compound & functional & shortest interfacial contact distance [Å] & interface dipole (ID) [eV] \\
\hline
P6$_3$/mmc AuSn(10$\bar{1}$0)/Fm$\bar{3}$m CrN(100) & r2SCAN+rVV10 & 2.26 & 0.56 \\
P6$_3$/mmc PtSn(10$\bar{1}$0)/P$\bar{6}$2m CaAgP(10$\bar{1}$0) & r2SCAN+rVV10 & 2.50 & 0.64 \\
I4$_1$/amd Sn(100)/P2$_1$2$_1$2 As$_2$SO$_6$(001) & r2SCAN+rVV10 & 3.05 & -0.09 \\
Fm$\bar{3}$m Pt(100)/P6$_3$mc GaN(10$\bar{1}$0) & r2SCAN+rVV10 & 2.06 & 0.68 \\